| compound | symmetry | method | result |
|---|---|---|---|
| K2Se2S | Cmc2_1 | r²SCAN+rVV10 | formation energy -0.93 eV per atom |
| BiS | P-3m1 | r²SCAN+rVV10 | electrons per atom (filled shells, Bi 6s) 1.9; band centre from the Fermi level (filled shells, Bi 6s) -11.09 eV; electrons per atom (filled shells, Bi 6p) 2.5; electrons per atom (filled shells, S 3p) 4.6; band centre from the Fermi level (filled shells, S 3p) -3.68 eV |